Calculated properties

Crystal & Space group & Case & Theory & Defect bond length d_H-B from a single-k-point calculation in the 64-site supercell [Å] \\
\hline
cubic BAs & F-43m & vacancy of As next to interstitial H, charge +1, C3v symmetry & HSE06 at r2SCAN's lattice & 1.205 \\